First-principles data

VRh3Ga2 (P4/mmm), Zn substituting for Ga, 1 in 8 by HSE06 → substitution energy 0.4 eV
PrSF (P4/nmm), (100) surface, 3.9 Å film by r2SCAN (remark: doubtful: it includes the strain energy of another functional's geometry) → surface energy 0.6 J/m2
Mg2PN3 (Cmc21), Ti substituting for Mg, 1 in 12 by r2SCAN → substitution energy 1.4 eV
kesterite CuAgZnSnS4 by r2SCAN → volume 21 Å³/atom
AuInTe2 (I-42m, #121), (001) surface, film thickness 13.8 Å by HSE06 → surface energy 0.0 J/m2
BaCaZnBi2 (Cmc2_1, #36), (100) surface, film thickness 7.1 Å by r2SCAN → surface energy 0.6 J/m2
Ta3In2Se6 (C2, #5), neutral antisite In on the Ta sublattice (site 2 of 2), 33-site supercell, all Δμ = 0 relative to the elemental phases by BEEF-vdW (remark: doubtful: it includes the strain energy of another functional's geometry) → defect formation energy 3.0 eV
alpha-calcium difluoride, (311) surface, film thickness 8.2 Å by SG4 → electron affinity 1.3 eV
TaNbCo (Fmmm, #69) by LDA → density of states within about 0.4 eV of the Fermi level 0.985 states/eV per atom
CaMgYZn (P4mm, #99), (110) surface, film thickness 10.1 Å by HSE06 → calculated band gap 0.0 eV
LiLa2FeO6 (R-3, #148) by LDA+U (remark: not the ground state) → largest spin moment on one atom 2.728 μB
MgMnBi2S4Cl2 (C2/m, #12), (010) surface, film thickness 3.8 Å by r²SCAN+rVV10 (remark: not the ground state) → electron affinity 3.9 eV
Al6NP3As2 (Pm) by PBE0 → calculated band gap 1.5 eV
TaPt4Zn3 (P4/mmm, #123) by HISS → density of states within about 0.4 eV of the Fermi level 0.242 states/eV per atom
LaNi3Cu2 (P6/mmm, #191), Mn-for-Cu substitution, substitution level 1/12 by SCAN+rVV10 → density of states within about 0.4 eV of the Fermi level 0.646 states/eV per atom, spin polarisation near the Fermi level -11.24 %, net spin moment of the cell 5.181 μB, largest spin moment on one atom 3.733 μB
Y2ZnSn (P2_1/m, #11), (010) surface, film thickness 8.4 Å by HSE06 (remark: doubtful: it includes the strain energy of another functional's geometry) → surface energy 1.1 J/m2